Computed values

Crystal & Symmetry & Functional & Result \\
\hline
Ag$_{2}$SrGeSe$_{2}$S$_{2}$ & C2 & r²SCAN & electron DOS effective mass 0.28 mₑ; effective density of states for electrons at room temperature 3.6e+18 per cm³; energy difference between the first and second conduction bands 1.48 eV; valence-band hole effective mass 0.42 mₑ; density of states effective mass of holes 0.45 mₑ; N$_{v}$ at room temperature 7.5e+18 per cm³ \\
NpLiCsBr$_{5}$ & P$\bar{1}$ & r2SCAN+rVV10 & electron DOS effective mass 16 mₑ; effective density of states for electrons at room temperature 1.5e+21 per cm³; spacing of the two lowest conduction bands in the spin channel of the CBM 0.05 eV; E$_{CBM}$(opposite spin) − E$_{CBM}$ 0.79 eV; valence-band hole effective mass 27 mₑ; density of states effective mass of holes 6.7 mₑ \\
V$_{2}$AgLiO$_{4}$F$_{4}$ & P2/c & r²SCAN & electron DOS effective mass 23 mₑ; effective density of states for electrons at room temperature 2.8e+21 per cm³; energy difference between the first and second conduction bands 0.00 eV; valence-band hole effective mass 22 mₑ; density of states effective mass of holes 21 mₑ; N$_{v}$ at room temperature 2.5e+21 per cm³ \\
VK$_{2}$Cl$_{4}$F$_{2}$ & C2/m & r2SCAN+U+rVV10 & electron DOS effective mass 11 mₑ; effective density of states for electrons at room temperature 9.5e+20 per cm³; spacing of the two lowest conduction bands in the spin channel of the CBM 0.00 eV; valence-band hole effective mass 8.8 mₑ; density of states effective mass of holes 10 mₑ; N$_{v}$ at room temperature 7.9e+20 per cm³ \\
BaSe2O5 & P21/c & r²SCAN & electron DOS effective mass 5.8 mₑ; effective density of states for electrons at room temperature 3.5e+20 per cm³; energy difference between the first and second conduction bands 0.00 eV; valence-band hole effective mass 6.0 mₑ; density of states effective mass of holes 7.3 mₑ; N$_{v}$ at room temperature 4.9e+20 per cm³ \\
ZnLuKS$_{3}$ & Cmcm & r²SCAN & electron DOS effective mass 0.77 mₑ; effective density of states for electrons at room temperature 1.7e+19 per cm³; energy difference between the first and second conduction bands 0.31 eV; valence-band hole effective mass 0.83 mₑ; density of states effective mass of holes 1.4 mₑ; N$_{v}$ at room temperature 4.4e+19 per cm³ \\
Nb$_{3}$K$_{3}$Si$_{2}$O$_{13}$ & P$\bar{6}$2c & r²SCAN & electron DOS effective mass 2.8 mₑ; effective density of states for electrons at room temperature 1.2e+20 per cm³; energy difference between the first and second conduction bands 0.15 eV; valence-band hole effective mass 4.2 mₑ; density of states effective mass of holes 12 mₑ; N$_{v}$ at room temperature 1e+21 per cm³ \\
C$_{13}$H$_{13}$NO$_{2}$ & Cc & r2SCAN+rVV10 & electron DOS effective mass 15 mₑ; effective density of states for electrons at room temperature 1.4e+21 per cm³; energy difference between the first and second conduction bands 0.00 eV; valence-band hole effective mass 15 mₑ; density of states effective mass of holes 13 mₑ; N$_{v}$ at room temperature 1.2e+21 per cm³ \\
Ga$_{2}$Tl$_{2}$Sb$_{2}$O$_{7}$ & P$\bar{3}$m1 & r²SCAN & electron DOS effective mass 0.95 mₑ; effective density of states for electrons at room temperature 2.3e+19 per cm³; energy difference between the first and second conduction bands 0.92 eV; valence-band hole effective mass 6.5 mₑ; density of states effective mass of holes 17 mₑ; N$_{v}$ at room temperature 1.7e+21 per cm³ \\
Li$_{2}$CuO$_{2}$ (lithium cuprate) & Immm & r²SCAN & electron DOS effective mass 12 mₑ; effective density of states for electrons at room temperature 1.1e+21 per cm³; spacing of the two lowest conduction bands in the spin channel of the CBM 2.11 eV; valence-band hole effective mass 2.2 mₑ; density of states effective mass of holes 9.9 mₑ; N$_{v}$ at room temperature 7.8e+20 per cm³ \\
Sn$_{2}$CrInCl$_{8}$ & P$\bar{1}$ & r2SCAN+U+rVV10 & electron DOS effective mass 2.8 mₑ; effective density of states for electrons at room temperature 1.1e+20 per cm³; spacing of the two lowest conduction bands in the spin channel of the CBM 0.08 eV; E$_{CBM}$(opposite spin) − E$_{CBM}$ 1.05 eV; valence-band hole effective mass 1.9 mₑ; density of states effective mass of holes 6.2 mₑ \\
Pd$_{2}$SeBr$_{2}$ & I4$_{1}$/amd & r2SCAN+rVV10 & electron DOS effective mass 3.1 mₑ; effective density of states for electrons at room temperature 1.3e+20 per cm³; energy difference between the first and second conduction bands 0.77 eV; valence-band hole effective mass 0.85 mₑ; density of states effective mass of holes 1.7 mₑ; N$_{v}$ at room temperature 5.6e+19 per cm³ \\
PdCo$_{2}$Cs$_{2}$Se$_{4}$ & Fmmm & r2SCAN+rVV10 & electron DOS effective mass 2.5 mₑ; effective density of states for electrons at room temperature 9.8e+19 per cm³; spacing of the two lowest conduction bands in the spin channel of the CBM 0.41 eV; valence-band hole effective mass 5.0 mₑ; density of states effective mass of holes 11 mₑ; N$_{v}$ at room temperature 8.8e+20 per cm³ \\
C$_{8}$H$_{10}$N$_{2}$O$_{3}$ & Cc & r2SCAN+rVV10 & electron DOS effective mass 4.8 mₑ; effective density of states for electrons at room temperature 2.7e+20 per cm³; energy difference between the first and second conduction bands 0.00 eV; valence-band hole effective mass 6.3 mₑ; density of states effective mass of holes 6.4 mₑ; N$_{v}$ at room temperature 4e+20 per cm³ \\
SnYCsTe$_{3}$ & P2$_{1}$/m & r2SCAN+rVV10 & electron DOS effective mass 1.1 mₑ; effective density of states for electrons at room temperature 3e+19 per cm³; energy difference between the first and second conduction bands 0.40 eV; valence-band hole effective mass 1.2 mₑ; density of states effective mass of holes 3.0 mₑ; N$_{v}$ at room temperature 1.3e+20 per cm³ \\
C$_{5}$H$_{5}$ClCuN$_{3}$O$_{2}$ & P2$_{1}$/c & r2SCAN+rVV10 & electron DOS effective mass 5.4 mₑ; effective density of states for electrons at room temperature 3.1e+20 per cm³; energy difference between the first and second conduction bands 0.00 eV; valence-band hole effective mass 17 mₑ; density of states effective mass of holes 11 mₑ; N$_{v}$ at room temperature 9.5e+20 per cm³ \\